Within DFT (PBE), Fe substituting for Ge in GeSiO4 (Cmmm) (1 in 4) is found to have a net spin magnetic moment per cell of 1.999 Bohr magnetons and a maximum spin magnetic moment on a single atom of 1.585 Bohr magnetons.
B substituting for C (site 1 of 5) in SnSi4C5 (P3m1) (20% B) was studied in hybrid DFT (HSE06) (remark: doubtful), where its net spin magnetic moment per cell equals 0.128 Bohr magnetons and its maximum spin magnetic moment on a single atom equals 0.053 Bohr magnetons.
A neutral Al-on-P antisite (next to 3 Al and 1 In) in InAl4P3As2 (R3m) (40-atom cell) was studied in DFT (PBEsol) (remark: doubtful), where its net spin magnetic moment per cell equals 0.220 Bohr magnetons and its maximum spin magnetic moment on a single atom equals 0.019 Bohr magnetons.
Sb substituting for Mg in geikielite (MgTiO3) (R-3) (1 in 8) was studied in DFT (PBE), where its net spin magnetic moment per cell equals 1 Bohr magnetons and its maximum spin magnetic moment on a single atom equals 0.127 Bohr magnetons.
Within DFT-LDA, neutral H at an interstitial site in Sr<sub>2</sub>CaF<sub>6</sub> (P-3m1, trigonal) (36-atom cell) is found to have a net spin magnetic moment per cell of 1 Bohr magnetons.
Within DFT (r2SCAN), a neutral vacancy on the F sublattice in KRbAgAlF<sub>6</sub> (F-43m, cubic) (40-atom cell) is found to have a net spin magnetic moment per cell of 1 Bohr magnetons and a maximum spin magnetic moment on a single atom of 0.153 Bohr magnetons.
Within DFT (PBE), a neutral N interstitial in spinel Sn3N4 (Fd-3m) (28-atom cell) (remark: doubtful) is found to have a net spin magnetic moment per cell of 0.222 Bohr magnetons and a maximum spin magnetic moment on a single atom of 0.104 Bohr magnetons.
In substituting for Zn in ZnGaAlO4 (Imma) (1 in 4) was studied in mBJ (remark: doubtful), where its net spin magnetic moment per cell equals 0.254 Bohr magnetons and its maximum spin magnetic moment on a single atom equals 0.098 Bohr magnetons.
A neutral vacancy on the Ti sublattice (site 2 of 4) in TiSiC<sub>2</sub> (P3m1, trigonal) (48-atom cell) was studied in DFT (PBE) (remark: doubtful: the moment doesn't fit the electron count, so bands are partly filled on this k-mesh), where its net spin magnetic moment per cell equals 1.361 Bohr magnetons and its maximum spin magnetic moment on a single atom equals 0.329 Bohr magnetons.
Neutral Li at an interstitial site in rock-salt calcium monoselenide (Fm-3m, cubic) (32-atom cell) was studied in DFT (PBEsol) (remark: doubtful), where its net spin magnetic moment per cell equals 0.298 Bohr magnetons and its maximum spin magnetic moment on a single atom equals 0.004 Bohr magnetons.
A neutral vacancy on the Mg sublattice (site 1 of 2) in Mg<sub>4</sub>GeSiO<sub>8</sub> (P3m1, trigonal) (28-atom cell) was studied in DFT (PBE), where its net spin magnetic moment per cell equals 2 Bohr magnetons and its maximum spin magnetic moment on a single atom equals 0.222 Bohr magnetons.
A neutral S-on-Br antisite in demicheleite-(Br) (BiSBr) (Pnma) (24-atom cell) was studied in RPBE+D3(BJ), where its net spin magnetic moment per cell equals 1 Bohr magnetons and its maximum spin magnetic moment on a single atom equals 0.786 Bohr magnetons.
V substituting for W (site 1 of 2) in SrCaW2O8 (I-4) (1 in 4) was studied in DFT (PBE), where its net spin magnetic moment per cell equals 1 Bohr magnetons and its maximum spin magnetic moment on a single atom equals 0.188 Bohr magnetons.
Within r²SCAN+D4, a substitutional Cu impurity at the Zn site in MgZnO<sub>2</sub> (P4/mmm, tetragonal) (under -1.5% of biaxial strain in the (001) plane, 1 in 8) is found to have a net spin magnetic moment per cell of 1 Bohr magnetons and a maximum spin magnetic moment on a single atom of 0.630 Bohr magnetons.
A substitutional F impurity at the O site (site 4 of 4) in LuScSi<sub>2</sub>O<sub>7</sub> (C2, monoclinic) (1 in 21) was studied in DFT (r2SCAN), where its net spin magnetic moment per cell equals 1 Bohr magnetons and its maximum spin magnetic moment on a single atom equals 0.337 Bohr magnetons.
Te substituting for Cl in TlCl (Cmcm) (1 in 12) was studied in DFT (r2SCAN), where its net spin magnetic moment per cell equals 0.996 Bohr magnetons and its maximum spin magnetic moment on a single atom equals 0.350 Bohr magnetons.